First-principles data

[PET-OMAD-S (machine-learned potential)] ordered BeTe0.75S0.25 (#215): energy of mixing from BeTe and BeS in the F-43m structure = 68.64 meV/atom
[AM05] Be4TeS3 (P-43m) (remark: doubtful: it includes the strain energy of another functional's geometry): energy of mixing from BeTe and BeS in the F-43m structure = 83.99 meV/atom